DFT results

We ran HSE06+D3 on AgBeCuSiTe$_{4}$ in P2, #3 and found that its formation energy is -0.19 eV/atom.
When Cl$_{2}$F$_{5}$LaPb$_{2}$ in I4/mmm, #139 is calculated with r2SCAN+rVV10, the formation energy is -3.01 eV/atom.
When CdHg$_{2}$S$_{3}$SeZn in Cm, #8 is calculated with r2SCAN meta-GGA, the formation energy is -0.54 eV/atom.
When Ba$_{4}$Cs$_{3}$K$_{3}$O$_{12}$Ta$_{2}$ in C2/m, #12 is calculated with r2SCAN+rVV10, the formation energy is -2.58 eV/atom.